{"compound": "4H-SiC", "space_group": "P63mc", "system": "interstitial Ti, 4H polytype, charge +3, spin 1/2, about Cs symmetry, nucleus: C with 4 Si at 1.84 to 1.89 Å, 3.92 Å from the atom with the most spin", "method": "r²SCAN on HSE06 geometries", "remark": "a mean over unlike nuclei or directions; in a test radical the isotropic part was over 25% off the all-electron value", "carbon-13 contact hyperfine coupling [MHz]": 12.4, "axial component b of the carbon-13 hyperfine tensor (A∥ = a + 2b) [MHz]": 1.35}